DFT results

## SrMnOSe [P21/m]
r²SCAN results
highest phonon frequency ω_max: 629 cm⁻¹
frequency of the highest longitudinal optical (LO) mode at the Γ point: 629 cm⁻¹
mean vibrational frequency: 205 cm⁻¹
Debye temperature from the mean phonon frequency: 393 K
width of the widest forbidden frequency range between phonon bands: 160 cm⁻¹
zero-point vibrational energy: 38.1 meV/atom

## chromium vanadium sulfide (CrVS4) [P-6m2, hexagonal]
r2SCAN+rVV10 results
remark: may be too low, without LO-TO splitting
highest phonon frequency ω_max: 452 cm⁻¹

## BaZnOS [Cmcm, orthorhombic]
r²SCAN results
highest phonon frequency ω_max: 634 cm⁻¹
frequency of the highest longitudinal optical (LO) mode at the Γ point: 634 cm⁻¹
mean vibrational frequency: 205 cm⁻¹
Debye temperature from the mean phonon frequency: 394 K
width of the widest forbidden frequency range between phonon bands: 123 cm⁻¹
zero-point vibrational energy: 38.2 meV/atom

## Sn(SCN)F [Pnma, orthorhombic]
r2SCAN+rVV10 results
highest phonon frequency ω_max: 2176 cm⁻¹
frequency of the highest longitudinal optical (LO) mode at the Γ point: 2176 cm⁻¹
mean vibrational frequency: 369 cm⁻¹
Debye temperature from the mean phonon frequency: 707 K
width of the widest forbidden frequency range between phonon bands: 1242 cm⁻¹
zero-point vibrational energy: 68.6 meV/atom

## strontium tin telluride (Sr5SnTe6) [C2/m, monoclinic]
r2SCAN+rVV10 results
highest phonon frequency ω_max: 165 cm⁻¹
frequency of the highest longitudinal optical (LO) mode at the Γ point: 165 cm⁻¹
mean vibrational frequency: 94 cm⁻¹
Debye temperature from the mean phonon frequency: 180 K
width of the widest forbidden frequency range between phonon bands: 0 cm⁻¹
zero-point vibrational energy: 17.5 meV/atom

## strontium titanium oxide (Sr2Ti7O16) [R-3, rhombohedral]
r²SCAN results
highest phonon frequency ω_max: 799 cm⁻¹
mean vibrational frequency: 378 cm⁻¹
Debye temperature from the mean phonon frequency: 725 K
width of the widest forbidden frequency range between phonon bands: 15 cm⁻¹
zero-point vibrational energy: 70.3 meV/atom
mass-specific isochoric heat capacity at 298 K: 0.609 J/(g K)

## spinel Ag2MoO4
r²SCAN results
highest phonon frequency ω_max: 866 cm⁻¹
mean vibrational frequency: 282 cm⁻¹
Debye temperature from the mean phonon frequency: 542 K
width of the widest forbidden frequency range between phonon bands: 407 cm⁻¹
zero-point vibrational energy: 52.5 meV/atom
mass-specific isochoric heat capacity at 298 K: 0.381 J/(g K)

## WO(PO4) [P2_12_12_1, orthorhombic]
r2SCAN+U results
highest phonon frequency ω_max: 1243 cm⁻¹
mean vibrational frequency: 484 cm⁻¹
Debye temperature from the mean phonon frequency: 928 K
width of the widest forbidden frequency range between phonon bands: 161 cm⁻¹
zero-point vibrational energy: 89.9 meV/atom
mass-specific isochoric heat capacity at 298 K: 0.390 J/(g K)

## potassium samarium telluride (KSmTe2) [R-3m, rhombohedral]
r2SCAN+rVV10 results
highest phonon frequency ω_max: 170 cm⁻¹
frequency of the highest longitudinal optical (LO) mode at the Γ point: 170 cm⁻¹
mean vibrational frequency: 100 cm⁻¹
Debye temperature from the mean phonon frequency: 191 K
width of the widest forbidden frequency range between phonon bands: 0 cm⁻¹
zero-point vibrational energy: 18.5 meV/atom

## SrSiTeO6 [P312, trigonal]
r²SCAN results
highest phonon frequency ω_max: 822 cm⁻¹
frequency of the highest longitudinal optical (LO) mode at the Γ point: 822 cm⁻¹
mean vibrational frequency: 436 cm⁻¹
Debye temperature from the mean phonon frequency: 836 K
width of the widest forbidden frequency range between phonon bands: 34 cm⁻¹
zero-point vibrational energy: 81.0 meV/atom

## scandium tungsten oxide (Sc2WO6) [P4_2/mnm, tetragonal]
r²SCAN results
highest phonon frequency ω_max: 863 cm⁻¹
mean vibrational frequency: 377 cm⁻¹
Debye temperature from the mean phonon frequency: 724 K
width of the widest forbidden frequency range between phonon bands: 46 cm⁻¹
zero-point vibrational energy: 70.2 meV/atom
mass-specific isochoric heat capacity at 298 K: 0.455 J/(g K)

## PtP2 [Pnnm]
r²SCAN results
highest phonon frequency ω_max: 505 cm⁻¹
mean vibrational frequency: 300 cm⁻¹
Debye temperature from the mean phonon frequency: 575 K
width of the widest forbidden frequency range between phonon bands: 50 cm⁻¹
zero-point vibrational energy: 55.8 meV/atom
mass-specific isochoric heat capacity at 298 K: 0.240 J/(g K)

## Sr4N2HBr [R-3m, rhombohedral]
r²SCAN results
highest phonon frequency ω_max: 823 cm⁻¹
frequency of the highest longitudinal optical (LO) mode at the Γ point: 823 cm⁻¹
mean vibrational frequency: 231 cm⁻¹
Debye temperature from the mean phonon frequency: 443 K
width of the widest forbidden frequency range between phonon bands: 42 cm⁻¹
zero-point vibrational energy: 43.0 meV/atom

## magnesium rhodium iridium oxide (Mg2RhIrO6) [R3, rhombohedral]
r²SCAN results
remark: may be too low, without LO-TO splitting
highest phonon frequency ω_max: 635 cm⁻¹

## Hg2SO4 [P2/c, monoclinic]
r2SCAN+rVV10 results
highest phonon frequency ω_max: 1228 cm⁻¹
frequency of the highest longitudinal optical (LO) mode at the Γ point: 1226 cm⁻¹
mean vibrational frequency: 398 cm⁻¹
Debye temperature from the mean phonon frequency: 764 K
width of the widest forbidden frequency range between phonon bands: 267 cm⁻¹
zero-point vibrational energy: 74.1 meV/atom

## ZnCrP2O7 [P-1, triclinic]
r2SCAN+U results
highest phonon frequency ω_max: 1245 cm⁻¹
frequency of the highest longitudinal optical (LO) mode at the Γ point: 1245 cm⁻¹
mean vibrational frequency: 485 cm⁻¹
Debye temperature from the mean phonon frequency: 930 K
width of the widest forbidden frequency range between phonon bands: 189 cm⁻¹
zero-point vibrational energy: 90.2 meV/atom

## Na3Rh(NO2)6 [R-3m, rhombohedral]
r²SCAN results
highest phonon frequency ω_max: 1539 cm⁻¹
frequency of the highest longitudinal optical (LO) mode at the Γ point: 1539 cm⁻¹
mean vibrational frequency: 511 cm⁻¹
Debye temperature from the mean phonon frequency: 981 K
width of the widest forbidden frequency range between phonon bands: 470 cm⁻¹
zero-point vibrational energy: 95.1 meV/atom

## C6H12MnN8O4 [P-1, triclinic]
r2SCAN+rVV10 results
highest phonon frequency ω_max: 3329 cm⁻¹
frequency of the highest longitudinal optical (LO) mode at the Γ point: 3329 cm⁻¹
mean vibrational frequency: 1036 cm⁻¹
Debye temperature from the mean phonon frequency: 1987 K
width of the widest forbidden frequency range between phonon bands: 807 cm⁻¹
zero-point vibrational energy: 192.7 meV/atom

## calcium manganese oxide (Ca5Mn4O9) [Cm, monoclinic]
r2SCAN+U results
highest phonon frequency ω_max: 573 cm⁻¹
frequency of the highest longitudinal optical (LO) mode at the Γ point: 562 cm⁻¹
mean vibrational frequency: 283 cm⁻¹
Debye temperature from the mean phonon frequency: 543 K
width of the widest forbidden frequency range between phonon bands: 0 cm⁻¹
zero-point vibrational energy: 52.6 meV/atom

## orthorhombic SrRuO3
r²SCAN results
remark: may be too low, without LO-TO splitting
highest phonon frequency ω_max: 627 cm⁻¹

## CsTl(SO4)2 [P-3, trigonal]
r²SCAN results
highest phonon frequency ω_max: 1252 cm⁻¹
mean vibrational frequency: 447 cm⁻¹
Debye temperature from the mean phonon frequency: 858 K
width of the widest forbidden frequency range between phonon bands: 341 cm⁻¹
zero-point vibrational energy: 83.2 meV/atom
mass-specific isochoric heat capacity at 298 K: 0.385 J/(g K)

## tetragonal Ba2YCu3O6 [P4/mmm]
r²SCAN results
remark: may be too low, without LO-TO splitting
highest phonon frequency ω_max: 639 cm⁻¹

## Ca6Se5S [C2/m]
r2SCAN+rVV10 results
highest phonon frequency ω_max: 288 cm⁻¹
frequency of the highest longitudinal optical (LO) mode at the Γ point: 288 cm⁻¹
mean vibrational frequency: 163 cm⁻¹
Debye temperature from the mean phonon frequency: 312 K
width of the widest forbidden frequency range between phonon bands: 0 cm⁻¹
zero-point vibrational energy: 30.2 meV/atom

## Ag2AlBSe4 [I-4, tetragonal]
r²SCAN results
highest phonon frequency ω_max: 562 cm⁻¹
frequency of the highest longitudinal optical (LO) mode at the Γ point: 554 cm⁻¹
mean vibrational frequency: 202 cm⁻¹
Debye temperature from the mean phonon frequency: 388 K
width of the widest forbidden frequency range between phonon bands: 155 cm⁻¹
zero-point vibrational energy: 37.6 meV/atom